DFT results

Calculations on Al4PBi2Sb (I-42m, #121) with GGA-PBEsol yield a ρ_calc of 5.043 g/cm³, a mean nearest-neighbour distance of 2.523 angstrom, an a of 6.065 angstrom, a c-axis lattice parameter of 12.15 angstrom and an average bond length from Al to its 4 closest atoms of 2.633 angstrom. With PBE+D3(BJ), we obtain for N substituting for S in Ag2S (Cmcm) (under -2.4% of biaxial strain in the (001) plane, 1 in 8) (remark: doubtful: it includes the strain energy of another functional's geometry) a substitution energy of 2.71 eV.